Relaxed structures from a DFT study of Al on Si's site at the perfect screw dislocation in Si (Fd-3m)

They can include metastable forms and reference structures, such as a clean host or a free molecule. Learned potentials proposed many of the starting structures, and made any amorphous part.

The defect in the dipole's cell (AlSi575), relaxed in r2SCAN:
576
Lattice="20.3435 -18.8596 1.9249 19.8426 18.8596 -1.9245 0 0 15.3992" pbc="T T T"
Si 28.891 9.813 -0.954
Si 13.284 8.965 -0.691
Si 26.656 9.073 -0.732
Si 13.279 6.609 -0.626
Si 15.502 9.774 -0.552
Si 24.411 13.011 -0.574
Si 17.763 5.877 -0.461
Si 24.44 5.925 -0.53
Si 19.972 9.041 -0.493
Si 22.194 9.845 -0.534
Si 15.501 12.133 -0.522
Si 22.187 12.205 -0.484
Si 19.981 6.683 -0.449
Si 17.719 12.936 -0.445
Si 17.791 3.521 -0.319
Si 17.698 15.292 -0.315
Si 19.909 16.106 -0.292
Si 13.569 -0.454 0.048
Si 15.733 0.362 -0.029
Si 39.056 0.386 0.007
Si 19.849 18.459 -0.045
Si 5.596 0.441 0.081
Si 24.652 -3.504 0.394
Si 13.504 -2.813 0.36
Si 28.756 0.544 0.367
Si 5.486 2.786 0.359
Si 34.538 3.493 0.396
Si 26.87 -2.692 0.53
Si 32.337 2.67 0.531
Si 11.318 -3.703 0.644
Si 7.717 3.509 0.609
Si 11.306 -6.022 0.719
Si 7.711 5.883 0.704
Si 29.146 -6.67 0.834
Si 30.015 6.667 0.849
Si 30.022 9.027 0.923
Si 9.054 -6.687 1.045
Si 9.927 9.015 0.969
Si 9.925 6.651 1.05
Si 31.366 -5.912 1.19
Si 27.76 6.014 1.181
Si 12.164 9.752 1.196
Si 25.545 9.852 1.24
Si 31.351 -3.544 1.261
Si 12.204 2.677 1.349
Si 27.754 3.696 1.255
Si 14.41 5.843 1.345
Si 25.544 12.216 1.301
Si 6.763 -2.664 1.379
Si 16.631 6.645 1.44
Si 23.324 6.707 1.405
Si 16.625 9.003 1.389
Si 23.318 9.066 1.373
Si 18.846 9.807 1.432
Si 14.379 12.914 1.393
Si 4.543 -3.485 1.5
Si 33.577 -2.795 1.525
Si 25.57 2.793 1.532
Si 14.425 3.484 1.492
Si 21.104 5.904 1.482
Si 18.837 12.164 1.474
Si 21.055 12.969 1.464
Si 10.285 -0.55 1.603
Si 18.916 2.736 1.638
Si 21.127 3.546 1.615
Si 21.028 15.324 1.604
Si 33.503 -0.445 1.818
Si 25.48 0.432 1.845
Si 23.321 -0.381 1.925
Si 2.196 0.417 1.906
Si 12.404 0.353 1.883
Si 18.987 0.384 1.903
Si 35.717 0.359 1.923
Si 16.781 -0.432 1.953
Si 6.676 -0.339 2.027
Si 19.157 -16.121 2.181
Si 21.368 -15.306 2.202
Si 21.281 -3.539 2.208
Si 16.832 -2.786 2.186
Si 21.349 -12.95 2.333
Si 19.091 -6.698 2.338
Si 21.308 -5.894 2.349
Si 14.62 -3.59 2.29
Si 23.49 -2.724 2.254
Si 35.663 2.706 2.269
Si 4.361 3.575 2.285
Si 16.889 -12.211 2.374
Si 23.567 -12.147 2.408
Si 16.88 -9.855 2.425
Si 23.568 -9.789 2.44
Si 19.1 -9.054 2.382
Si 14.632 -5.946 2.421
Si 14.67 -13.011 2.468
Si 25.794 -6.625 2.511
Si 10.154 -2.774 2.512
Si 12.414 -9.093 2.624
Si 25.787 -8.981 2.577
Si 12.417 -6.744 2.631
Si 28.042 -3.487 2.572
Si 31.16 3.491 2.561
Si 28.03 -5.857 2.698
Si 8.813 2.867 2.655
Si 31.153 5.852 2.702
Si 28.776 0.588 2.836
Si 8.71 0.562 2.931
Si 28.893 9.829 2.902
Si 7.934 -5.867 3.036
Si 11.06 5.848 3.043
Si 32.512 -6.759 3.108
Si 28.908 2.891 3.101
Si 26.659 9.083 3.148
Si 7.946 -3.498 3.155
Si 30.253 -2.767 3.204
Si 11.061 3.482 3.183
Si 13.285 6.629 3.232
Si 26.657 6.729 3.161
Si 13.28 8.989 3.166
Si 24.437 5.934 3.33
Si 15.504 9.78 3.299
Si 22.191 9.839 3.313
Si 15.497 12.138 3.329
Si 24.408 13.001 3.265
Si 34.708 -3.587 3.441
Si 17.757 5.869 3.387
Si 19.976 6.677 3.397
Si 19.97 9.035 3.355
Si 22.186 12.197 3.363
Si 17.717 12.94 3.407
Si 3.394 -2.717 3.482
Si 15.565 2.697 3.474
Si 17.78 3.512 3.526
Si 24.454 3.578 3.453
Si 17.694 15.298 3.539
Si 36.923 -2.785 3.551
Si 22.243 2.769 3.563
Si 19.905 16.108 3.563
Si 26.751 -0.332 3.72
Si 3.243 -0.376 3.82
Si 36.888 -0.43 3.792
Si 15.605 0.354 3.83
Si 22.275 0.418 3.834
Si 39.09 0.385 3.84
Si 19.841 18.459 3.833
Si 13.38 -0.46 3.93
Si 20.091 -0.402 3.86
Si 5.407 0.437 3.898
Si 32.5 0.358 3.854
Si 22.495 -16.092 4.101
Si 18.034 -15.344 4.141
Si 17.952 -3.57 4.126
Si 20.162 -2.755 4.104
Si 30.375 -0.542 4.124
Si 24.64 -3.484 4.239
Si 13.49 -2.805 4.209
Si 5.474 2.796 4.21
Si 18.01 -12.986 4.278
Si 24.689 -12.93 4.335
Si 20.23 -12.179 4.269
Si 20.224 -9.821 4.309
Si 15.756 -6.726 4.334
Si 22.441 -6.656 4.298
Si 17.974 -5.925 4.258
Si 34.521 3.486 4.253
Si 13.541 -12.239 4.438
Si 15.758 -9.083 4.366
Si 22.445 -9.016 4.351
Si 24.663 -5.847 4.393
Si 26.859 -2.661 4.355
Si 32.299 2.681 4.395
Si 26.911 -12.148 4.507
Si 13.54 -9.887 4.504
Si 26.912 -9.793 4.518
Si 11.258 -3.527 4.458
Si 7.658 3.685 4.495
Si 11.266 -5.902 4.555
Si 7.671 6.004 4.568
Si 29.149 -6.682 4.687
Si 30.018 6.656 4.692
Si 29.141 -9.041 4.764
Si 9.931 9.026 4.819
Si 30.019 9.018 4.768
Si 9.05 -6.667 4.903
Si 9.923 6.668 4.895
Si 31.402 -6.019 5.012
Si 27.796 5.903 5.039
Si 31.409 -3.696 5.077
Si 27.806 3.535 5.132
Si 12.161 9.773 5.065
Si 25.529 9.878 5.092
Si 6.772 -2.696 5.199
Si 12.214 2.647 5.227
Si 14.411 5.828 5.193
Si 16.626 9.001 5.238
Si 23.311 9.07 5.225
Si 25.529 12.231 5.157
Si 4.55 -3.502 5.338
Si 14.434 3.465 5.348
Si 21.096 5.908 5.332
Si 16.631 6.64 5.291
Si 23.313 6.712 5.258
Si 18.848 9.806 5.281
Si 18.842 12.164 5.321
Si 14.382 12.915 5.25
Si 21.062 12.972 5.312
Si 33.595 -2.81 5.373
Si 25.578 2.791 5.38
Si 8.691 0.532 5.452
Si 18.906 2.737 5.485
Si 21.117 3.552 5.464
Si 21.039 15.329 5.451
Si 33.657 -0.45 5.693
Si 6.572 -0.372 5.732
Si 18.962 0.384 5.734
Si 25.667 0.443 5.657
Si 16.775 -0.435 5.759
Si 23.449 -0.371 5.759
Si 2.202 0.416 5.806
Si 35.826 0.359 5.768
Si 12.3 0.322 5.878
Si 19.169 -16.124 6.028
Si 21.379 -15.313 6.049
Si 16.825 -2.786 6.027
Si 14.614 -3.594 6.135
Si 21.29 -3.53 6.061
Si 23.505 -2.715 6.112
Si 35.675 2.7 6.11
Si 4.359 3.575 6.141
Si 21.356 -12.957 6.182
Si 16.884 -12.213 6.227
Si 19.1 -9.051 6.234
Si 19.095 -6.694 6.192
Si 21.314 -5.887 6.201
Si 14.662 -13.016 6.327
Si 23.574 -12.154 6.258
Si 16.879 -9.855 6.277
Si 23.568 -9.797 6.289
Si 14.631 -5.949 6.262
Si 12.407 -9.089 6.447
Si 25.794 -9.013 6.421
Si 12.408 -6.732 6.434
Si 25.789 -6.651 6.355
Si 28.009 -3.498 6.397
Si 8.822 2.755 6.362
Si 31.123 3.481 6.436
Si 28.013 -5.865 6.542
Si 10.164 -2.883 6.505
Si 30.356 -0.577 6.643
Si 31.134 5.85 6.557
Si 28.89 9.817 6.748
Si 10.266 -0.578 6.782
Si 7.918 -5.862 6.896
Si 30.258 -2.885 6.921
Si 11.043 5.845 6.885
Si 32.504 -6.732 6.997
Si 7.916 -3.496 7.034
Si 11.03 3.477 7.005
Si 26.65 6.735 6.965
Si 13.286 8.961 7.006
Si 26.653 9.082 6.971
Si 28.907 2.77 7.066
Si 13.28 6.607 7.073
Si 15.503 9.774 7.148
Si 24.411 13.012 7.128
Si 17.763 5.877 7.24
Si 24.436 5.931 7.17
Si 19.972 9.041 7.208
Si 22.194 9.846 7.167
Si 15.501 12.133 7.18
Si 22.188 12.205 7.217
Si 34.708 -3.59 7.3
Si 3.414 -2.719 7.325
Si 15.582 2.704 7.334
Si 24.45 3.575 7.3
Si 19.981 6.684 7.252
Si 17.72 12.935 7.255
Si 36.919 -2.784 7.409
Si 22.238 2.768 7.403
Si 17.791 3.522 7.382
Si 17.698 15.291 7.387
Si 19.91 16.105 7.408
Si 32.39 0.317 7.567
Si 22.282 0.414 7.638
Si 13.569 -0.453 7.75
Si 3.375 -0.376 7.681
Si 20.078 -0.403 7.686
Si 26.651 -0.371 7.691
Si 36.877 -0.433 7.68
Si 15.733 0.362 7.674
Si 39.065 0.386 7.706
Si 19.852 18.458 7.656
Si 5.598 0.441 7.781
Si 28.766 0.545 7.945
Si 22.492 -16.09 7.963
Si 18.041 -15.341 7.985
Si 17.944 -3.565 7.973
Si 20.155 -2.754 7.951
Si 18.014 -12.986 8.126
Si 20.232 -12.18 8.114
Si 22.44 -6.663 8.147
Si 17.966 -5.923 8.107
Si 24.646 -3.502 8.091
Si 13.504 -2.812 8.061
Si 5.487 2.786 8.058
Si 34.521 3.465 8.091
Si 24.691 -12.929 8.195
Si 20.225 -9.824 8.157
Si 15.752 -9.084 8.217
Si 22.445 -9.02 8.198
Si 15.747 -6.725 8.184
Si 24.662 -5.861 8.24
Si 26.865 -2.694 8.232
Si 32.301 2.644 8.217
Si 13.524 -12.232 8.29
Si 11.318 -3.701 8.345
Si 7.718 3.509 8.308
Si 26.906 -12.129 8.405
Si 13.524 -9.867 8.351
Si 26.91 -9.778 8.395
Si 11.306 -6.021 8.42
Si 7.711 5.884 8.402
Si 29.146 -6.671 8.534
Si 29.145 -9.034 8.616
Si 30.015 6.668 8.55
Si 30.021 9.027 8.623
Si 9.054 -6.685 8.746
Si 9.925 6.652 8.749
Si 9.926 9.015 8.668
Si 31.365 -5.91 8.875
Si 27.753 3.688 8.947
Si 27.761 6.007 8.873
Si 12.164 9.753 8.887
Si 25.545 9.853 8.945
Si 31.353 -3.541 8.961
Si 12.204 2.678 9.05
Si 14.41 5.844 9.045
Si 25.543 12.217 9.004
Si 6.763 -2.664 9.079
Si 16.631 6.646 9.14
Si 23.324 6.709 9.108
Si 16.624 9.004 9.09
Si 23.317 9.067 9.075
Si 18.845 9.807 9.132
Si 14.377 12.916 9.092
Si 4.543 -3.485 9.202
Si 33.582 -2.803 9.225
Si 25.568 2.794 9.227
Si 14.425 3.485 9.193
Si 21.104 5.905 9.184
Si 18.836 12.164 9.175
Si 21.054 12.969 9.165
Si 10.284 -0.55 9.304
Si 18.917 2.736 9.34
Si 21.128 3.547 9.318
Si 21.026 15.324 9.306
Si 33.482 -0.457 9.513
Si 25.501 0.434 9.539
Si 23.337 -0.381 9.616
Si 2.198 0.417 9.606
Si 12.403 0.354 9.584
Si 18.988 0.384 9.608
Si 35.704 0.355 9.605
Si 16.782 -0.432 9.656
Si 6.676 -0.339 9.728
Si 19.158 -16.122 9.882
Si 21.369 -15.306 9.902
Si 21.282 -3.54 9.908
Si 16.832 -2.786 9.887
Si 21.348 -12.951 10.033
Si 19.09 -6.702 10.038
Si 21.308 -5.895 10.048
Si 14.62 -3.59 9.99
Si 23.493 -2.724 9.956
Si 35.652 2.698 9.968
Si 4.361 3.574 9.984
Si 16.879 -12.224 10.074
Si 23.566 -12.148 10.108
Si 16.875 -9.864 10.125
Si 23.567 -9.79 10.139
Si 19.096 -9.059 10.081
Si 14.632 -5.946 10.121
Si 14.656 -13.03 10.166
Si 25.793 -6.628 10.21
Si 10.154 -2.773 10.212
Si 12.414 -9.093 10.324
Si 25.786 -8.983 10.277
Si 12.417 -6.744 10.331
Si 28.043 -3.496 10.273
Si 31.152 3.474 10.264
Si 28.028 -5.862 10.399
Si 28.808 0.557 10.436
Si 8.813 2.868 10.355
Si 31.151 5.84 10.4
Si 8.71 0.562 10.632
Si 28.894 9.826 10.604
Si 7.934 -5.866 10.738
Si 11.059 5.849 10.742
Si 32.511 -6.759 10.799
Si 28.905 2.855 10.781
Si 26.662 9.073 10.847
Si 7.946 -3.497 10.856
Si 30.254 -2.778 10.891
Si 11.061 3.483 10.883
Si 13.283 6.633 10.931
Si 26.664 6.715 10.862
Si 13.278 8.995 10.865
Si 24.44 5.931 11.029
Si 15.502 9.782 10.999
Si 22.191 9.839 11.014
Si 15.494 12.14 11.03
Si 24.407 13.001 10.966
Si 17.757 5.87 11.087
Si 19.976 6.677 11.098
Si 19.969 9.035 11.055
Si 22.185 12.197 11.064
Si 17.713 12.942 11.107
Si 34.702 -3.585 11.152
Si 3.393 -2.717 11.183
Si 15.565 2.697 11.174
Si 17.78 3.512 11.227
Si 24.46 3.575 11.155
Si 17.688 15.3 11.24
Si 36.917 -2.785 11.25
Si 22.249 2.767 11.263
Si 19.901 16.109 11.263
Si 26.786 -0.339 11.398
Si 3.241 -0.376 11.522
Si 36.873 -0.431 11.486
Si 32.476 0.334 11.547
Si 15.605 0.354 11.531
Si 22.296 0.415 11.534
Si 39.079 0.383 11.533
Si 19.83 18.46 11.53
Si 13.38 -0.46 11.63
Si 20.106 -0.403 11.559
Si 5.406 0.437 11.599
Si 22.495 -16.093 11.801
Si 18.026 -15.349 11.839
Si 17.954 -3.571 11.826
Si 20.165 -2.756 11.805
Si 30.345 -0.561 11.759
Si 24.648 -3.486 11.939
Si 13.49 -2.805 11.909
Si 5.473 2.795 11.91
Si 18.006 -12.991 11.978
Si 24.688 -12.932 12.035
Si 20.226 -12.182 11.967
Si 20.221 -9.824 12.008
Si 15.756 -6.729 12.033
Si 22.441 -6.658 11.997
Si 17.974 -5.927 11.957
Si 34.508 3.475 11.954
Si 13.538 -12.247 12.138
Si 15.757 -9.087 12.066
Si 22.443 -9.019 12.05
Si 24.662 -5.85 12.093
Si 26.869 -2.667 12.061
Si 32.289 2.659 12.1
Si 26.911 -12.15 12.206
Si 13.538 -9.893 12.203
Si 26.911 -9.796 12.218
Si 11.258 -3.528 12.158
Si 7.658 3.685 12.195
Si 11.266 -5.903 12.256
Si 7.67 6.004 12.269
Si 29.149 -6.685 12.389
Si 30.022 6.645 12.393
Si 29.14 -9.043 12.464
Si 9.93 9.026 12.52
Si 30.02 9.01 12.467
Si 9.05 -6.669 12.603
Si 9.922 6.668 12.595
Si 31.405 -6.026 12.703
Si 27.806 5.875 12.737
Si 31.401 -3.712 12.777
Si 27.82 3.499 12.84
Si 12.159 9.778 12.767
Si 25.531 9.873 12.79
Si 6.772 -2.696 12.9
Si 12.214 2.648 12.927
Si 14.409 5.831 12.893
Si 16.625 9.001 12.937
Si 23.312 9.067 12.925
Si 25.53 12.227 12.855
Si 4.549 -3.501 13.039
Si 14.433 3.468 13.047
Si 21.098 5.907 13.032
Si 16.63 6.641 12.99
Si 23.316 6.709 12.958
Si 18.847 9.807 12.98
Si 18.84 12.165 13.02
Si 14.378 12.918 12.951
Si 21.061 12.973 13.012
Si 33.578 -2.801 13.079
Si 25.585 2.783 13.08
Si 21.037 15.33 13.15
Si 8.69 0.532 13.153
Si 18.909 2.736 13.184
Si 21.12 3.551 13.164
Si 6.571 -0.372 13.432
Si 33.633 -0.436 13.413
Si 18.969 0.383 13.43
Si 25.707 0.439 13.356
Si 16.78 -0.436 13.457
Si 23.478 -0.373 13.458
Si 2.194 0.415 13.505
Si 35.809 0.355 13.461
Si 12.299 0.322 13.577
Si 19.163 -16.127 13.726
Si 21.374 -15.317 13.747
Si 16.825 -2.787 13.726
Si 14.615 -3.595 13.834
Si 21.296 -3.53 13.761
Si 23.513 -2.717 13.812
Si 35.671 2.699 13.812
Si 4.357 3.574 13.84
Si 21.352 -12.961 13.881
Si 16.879 -12.217 13.927
Si 19.099 -9.053 13.934
Si 19.095 -6.695 13.891
Si 21.315 -5.887 13.9
Si 14.658 -13.025 14.027
Si 23.57 -12.159 13.957
Si 16.877 -9.858 13.977
Si 23.563 -9.804 13.988
Si 14.631 -5.951 13.961
Si 12.407 -9.093 14.146
Si 25.787 -9.024 14.121
Si 12.408 -6.735 14.133
Si 25.781 -6.666 14.054
Si 28.012 -3.523 14.102
Si 8.821 2.755 14.062
Si 27.998 -5.88 14.241
Si 10.163 -2.884 14.204
Si 31.121 3.46 14.151
Al 30.341 -0.56 14.325
Si 31.134 5.834 14.259
Si 10.266 -0.578 14.481
Si 7.918 -5.863 14.595
Si 30.251 -2.936 14.621
Si 11.042 5.845 14.585
Si 32.5 -6.727 14.699
Si 7.915 -3.497 14.734
Si 11.029 3.477 14.705
Si 26.656 6.724 14.661
Si 28.905 2.747 14.8
Si 34.7 -3.586 14.999
Si 3.412 -2.719 15.024
Si 15.582 2.704 15.032
Si 24.456 3.569 15
Si 36.912 -2.781 15.11
Si 22.242 2.766 15.103
Si 22.292 0.411 15.332
Si 32.411 0.357 15.322
Si 3.371 -0.375 15.379
Si 20.084 -0.403 15.382
Si 26.66 -0.362 15.42
Si 36.866 -0.43 15.378
Si 20.157 -2.755 15.649
Si 22.488 -16.091 15.662
Si 18.037 -15.342 15.684
Si 17.945 -3.565 15.671
Si 18.014 -12.986 15.825
Si 20.231 -12.181 15.813
Si 22.44 -6.663 15.848
Si 17.967 -5.923 15.806
Si 24.69 -12.93 15.895
Si 20.224 -9.824 15.856
Si 15.751 -9.084 15.916
Si 22.444 -9.021 15.898
Si 15.747 -6.726 15.883
Si 24.661 -5.863 15.939
Si 13.523 -12.237 15.991
Si 13.523 -9.871 16.05
Si 26.905 -12.13 16.105
Si 26.909 -9.78 16.095
Si 29.144 -9.033 16.318
